Compound & Space group & System & Functional & Remark & Result \\
\hline
Cu-for-W substitution in a freestanding 2H-phase WSe2 monolayer & - & - & HSE06 hybrid DFT & such values missed their lab check & transition level above valence band (+1/0) 0.17 eV; transition level below conduction band (+1/0) 1.90 eV; transition level relative to the vacuum level (+1/0) -5.30 eV; transition level above valence band (0/-1) 1.12 eV; transition level below conduction band (0/-1) 0.96 eV; transition level relative to the vacuum level (0/-1) -4.36 eV \\
vanadium on Mo's site beside a vacancy of Te in free-standing monolayer 2H-MoTe2 & - & - & r2SCAN+rVV10 & such values missed their lab check & transition level above valence band (-1/-2) 1.38 eV; transition level below conduction band (-1/-2) -0.21 eV; transition level relative to the vacuum level (-1/-2) -3.69 eV \\
hexagonal La2O3 & - & (V(La) + H(i)) complex, lowest formation energy configuration for each q & r2SCAN meta-GGA & the pair may not be bound; not checked against measurements & transition level above valence band (-2/-4) 3.35 eV; pressure coefficient of the transition level's height above the valence band (-2/-4) 34 meV/GPa; pressure coefficient of the transition level's depth below the conduction band (-2/-4) -33 meV/GPa \\
W adatom on free-standing monolayer 2H-WTe2 & - & - & dielectric-dependent range-separated hybrid r2SCAN & the defect holds the carrier little better than the perfect sheet does; the same atoms are lower as another defect; a charge is only barely stable; such values missed their lab check & transition level above valence band (0/-1) 1.89 eV; transition level below conduction band (0/-1) 0.01 eV; transition level relative to the vacuum level (0/-1) -3.31 eV \\
monoclinic HfO2 & - & point defect Br(O), lowest formation energy configuration for each q & HSE06 hybrid DFT & not checked against measurements & transition level above valence band (+1/0) 5.24 eV; pressure coefficient of the transition level's height above the valence band (+1/0) 11 meV/GPa; pressure coefficient of the transition level's depth below the conduction band (+1/0) -11 meV/GPa \\
CuAu-ordered GaAlAs2 & P-4m2 & Cu on Ga's site, an ordered alloy & r2SCAN with HSE06 band edges & less sure for a partly filled d or f shell; this method missed its lab check & transition level above valence band (0/-1) 0.26 eV; transition level below conduction band (0/-1) 1.59 eV; transition level above valence band (-1/-2) 0.89 eV; transition level below conduction band (-1/-2) 0.96 eV \\
monoclinic Ga2O3 & - & point defect Pd(Ga), lowest formation energy configuration for each q & HSE06 hybrid DFT & not checked against measurements & transition level above valence band (0/-1) 3.13 eV; pressure coefficient of the transition level's height above the valence band (0/-1) 30 meV/GPa; pressure coefficient of the transition level's depth below the conduction band (0/-1) 17 meV/GPa \\
single interstitial Al atom in a-Al2SiO5 & - & averaged over the lowest-energy site in each cell & r2SCAN+rVV10 on r2SCAN geometries & not checked against measurements; a learned potential made the glass & transition level above valence band (+1/0) 3.82 eV \\